Within HSE06, Sc<sub>2</sub>Ir in #227 is found to have a D(E) averaged from about 0.4 eV below to about 0.4 eV above E<sub>F</sub> of 0.653 states/eV per atom.
Within GGA-PBEsol, the (101) surface of Ca5Pd4Au in P4/mmm (13.7 Å film) is found to have an E<sub>surf</sub> of 1.25 J/m2.
Within GGA-PBEsol, the neutral zirconium vacancy in ZrPd<sub>3</sub>Ge<sub>3</sub>Si in #6 (32-atom cell, from the pure elements) is found to have a ΔE<sub>f</sub> of 2.18 eV.
A neutral Cu vacancy in Nb2CuC in P63/mmc (32-atom cell) was studied in GGA-PBEsol, where its D(E) averaged from about 0.4 eV below to about 0.4 eV above E<sub>F</sub> equals 0.667 states/eV per atom.